Simulation summary

H interstitial in amorphous In-Zn-O (In:Zn = 2:1), mean over samples, Fermi level at the conduction band minimum, against ½H2 by DD-PBE0 (remark: a learned potential made the glass; the activation energy is too high, to judge by measurements) => sum of the lowest formation energy and the long-range migration barrier, charge +1 0.09 eV
fluorinated monoclinic HfO2(-111) with a surface F density of 18.3 × 10¹⁴ cm⁻², intact adsorbed Hf(NMe2)4, coverage 0.76 per nm² by r²SCAN on r²SCAN+rVV10 geometries (remark: the surface is metastable, as it has a lower form; a bond of the surface opens) => adsorption-induced vacuum level shift ΔE_vac (relative to the surface without adsorbate) -2.31 eV